First-principles data

1. Co₂CsP₂ (space group I4/mmm): r²SCAN volume 20 Å^3/atom
2. YFeSi (space group P4/nmm): rev-vdW-DF2 electronic DOS in a window of about ±0.2 eV centered on the Fermi energy 0.950 states/eV per atom
3. TaPtSe2Te2 (space group P-3m1), neutral Se vacancy, 24-atom cell, from the pure elements: MACE-MPA-0 (machine-learned potential) (remark: doubtful: it includes the strain energy of another functional's geometry) defect formation enthalpy ΔHf 1.5 eV
4. AlGaInSb₃ (space group Amm2), Zn substitutional on Al, substitution level 1/4: r²SCAN electronic DOS in a window of about ±0.4 eV centered on the Fermi energy 0.331 states/eV per atom
5. ordered AlSb₀.₇₅P₀.₂₅ (space group P-43m): r²SCAN (remark: doubtful) static dielectric constant κ 11
6. AlPSiS (space group P3m1), sheet, 3 layers: r2SCAN+D3(BJ) (remark: doubtful) E_vac − E_CBM 6.1 eV
7. shortite Ca₂Na₂C₃O₉, B substitutional on C (site 1 of 2), substitution level 1/6: HSE a-axis lattice constant 4.936 Å, cell length b 11.02 Å, unit cell dimension c 7.278 Å, doped-site bond distance d_avg, averaged over the 3 nearest neighbours 1.356 Å, volume change per atom 1.288 %
8. Ag3In2GaSe6 (space group C2/m): PET-OMAD-S (machine-learned potential) ΔHf -0.3 eV atom⁻¹
9. ordered Mg₀.₄Cd₀.₆S (space group R3m), neutral S-site vacancy (site 5 of 5), 30-atom simulation cell: r2SCAN+rVV10 calculated width of the largest electronic gap close to EF 1.876 eV, calculated energy of the lowest unoccupied state relative to the highest occupied state 1.876 eV
10. Ni₂ZrMg (space group Amm2): GGA-PBEsol bulk modulus 110 GPa
11. Mn5ZnGa4 (space group P4/mmm): PET-OMat-S (machine-learned potential) bulk modulus 92 GPa
12. Co₂La₂GeSi (space group P4mm), Ga substitutional on Ge, substitution level 1/4: GGA-PBEsol (remark: doubtful: the average over energy may be far from the value at the Fermi level itself, and can even change the other way) electronic DOS in a window of about ±0.4 eV centered on the Fermi energy 0.735 states/eV per atom, spin polarization near the Fermi level 10.65 %